Computed values

AgInGa2 (C2/m) / GGA-PBE / computed band gap Eg: 0.00 eV